tetragonal Ag<sub>8</sub>Al intermetallic (space group I4/mmm, No. 139), (001) facet, 8.1 Å slab / HISS (remark: doubtful: it includes the strain energy of another functional's geometry) / surface energy γ 0.97 J/m²
hexagonal CsMnBr<sub>3</sub> (cesium manganese bromide) (space group P6<sub>3</sub>/mmc, No. 194), (10-10) facet, 13.1 Å slab / r2SCAN (remark: not the ground state) / CBM depth below vacuum 2.68 eV
tetragonal HgIn<sub>2</sub>S<sub>4</sub> (mercury indium sulfide) (space group I4<sub>1</sub>/amd, No. 141), neutral In vacancy defect, relative to the pure elements, supercell of 28 atoms / PBEsol+D3(BJ) (remark: doubtful: it includes the strain energy of another functional's geometry) / formation energy E<sub>f</sub> 5.80 eV
tetragonal ScPd<sub>5</sub>Zn<sub>4</sub> intermetallic (space group P4/mmm, No. 123) / PET-OMAD-S (machine-learned potential) / ΔH<sub>f</sub> -0.64 eV atom⁻¹